Computed values

Task: estimate the r2SCAN result for SrAgAl6 (P4/mmm).
Answer: lattice constant a 4.407 Å and lattice constant c 8.519 Å

Q: What does r2SCAN give for the point defect Hf_Y in Mg3Y3Pt2Al (P31m) (site fraction 1/9)?
A: The lattice constant a is 7.613 Å, the lattice constant c is 3.897 Å, the mean distance from the doped site to its 11 nearest neighbours is 3.096 Å and the change in volume per atom is -1.617 %.

Q: What does r2SCAN give for CoPtNi3Al3 (Amm2)?
A: The lattice constant a is 2.782 Å, the lattice constant b is 8.231 Å, the lattice constant c is 8.365 Å, the density is 8.861 g/cm³, the mean distance to the nearest neighbour is 2.458 Å and the mean distance from Co to its 14 nearest neighbours is 2.677 Å.

Task: estimate the r2SCAN result for PdPb4 (Ccce).
Answer: lattice constant a 6.795 Å, lattice constant b 12.31 Å, lattice constant c 6.641 Å, density 11.19 g/cm³, mean distance to the nearest neighbour 2.888 Å and mean distance from Pd to its 8 nearest neighbours 2.909 Å